Calculated properties

B₅H₉ (I4mm, no. 107) | hybrid DFT (HSE06) | theoretical band gap 6.91 eV
SrY₂Si₃O₁₀(010) surface (P-1, no. 2) | DFT (r2SCAN) | ionization energy 6.09 eV
Co₁₃Pt₃ (Amm2, no. 38) | DFT (r2SCAN) | formation energy -0.02 eV per atom
Nd11Cu4In9 (Cmmm), (120) surface | DFT (r2SCAN) | surface energy 1.07 J/m²
CaV₃O₈ (C2/m, no. 12) | G0W0 from HSE06 | least direct gap within one spin by G0W0 from HSE06 2.79 eV | splitting of the conduction edge between the spins by G0W0 from HSE06 0.41 eV | band gap by G0W0 from HSE06 2.65 eV | splitting of the valence edge between the spins by G0W0 from HSE06 1.14 eV
Ga₂SbP (I-42d, no. 122) | hybrid DFT (HSE06) | theoretical least direct gap 1.71 eV | theoretical band gap with spin-orbit coupling 1.51 eV
Sc₄Pt₇Ge₆(211) surface (Im-3m, no. 229) | DFT (r2SCAN) | surface energy 1.23 J/m²
Li2Ta3N5 (C2/m), (001) surface | DFT (r2SCAN) | work function 3.12 eV